First-principles data

| Crystal | Case | Theory | Remark | Result |
|---|---|---|---|---|
| O vacancy in the vicinity of the a-SiO2/a-Al2O3 interface | 0.9 Å into the amorphous SiO2 from interface 1, total charge 0, reaction: Si-Si + a free H atom → Si• + H-Si, or a bridge of H | RPBE | one path at one site in one model; the start is hardly a minimum; the reactants have a lower arrangement; not checked against measurements | activation barrier in the forward direction 0.06 eV; reaction energy (negative = exothermic) -0.37 eV |
| O dangling bond backed by a single Si near the interface of amorphous SiO2 deposited on monolayer MoS2 | 1.6 Å into the amorphous SiO2 from interface 1, total charge 0, reaction: O-H + H′2 → O-H′ + HH′ | r2SCAN+rVV10 | one path at one site in one model; the same calculation in HSE06 missed its lab check | activation barrier in the forward direction 1.98 eV; E_TS − E_FS 1.98 eV; reaction energy (negative = exothermic) 0.00 eV |